Computed values

Compound; Symmetry; Functional; Share of the crystal's semilocal gap that the face keeps [%]
trigonal Mg2CdO3; P-3m1, #164; derived from a search for surface states (r²SCAN); 92